{"compound": "Al4GeC2", "space_group": "Pnma", "method": "DFT (r2SCAN)", "calculated density [g cm⁻³]": 3.25, "decomposition energy (negative if stable) [meV atom⁻¹]": 170, "cohesive energy of the solid [eV/atom]": 4.76}
{"compound": "zinc-blende HgSe", "space_group": "F-43m", "method": "r²SCAN+rVV10", "total magnetic moment per atom [Bohr magnetons per atom]": 0.00}
{"compound": "YScO2(O2)", "space_group": "P2/c", "method": "DFT (r2SCAN)", "computed band gap Eg [eV]": 4.04}
{"compound": "PdS2O7(001) surface", "space_group": "P-4n2", "method": "r²SCAN+rVV10", "E_surf [J m-2]": 0.34}